Simulation summary

[r²SCAN] LiPdAuZn (F-43m, #216): volume = 14.2 Å³ per atom
[r2SCAN+rVV10] KAg4As2 (R-3m, #166): intraband plasma frequency maximised over crystal directions = 4.44 eV, plasma frequency spread Δωp (max − min) = 3.84 eV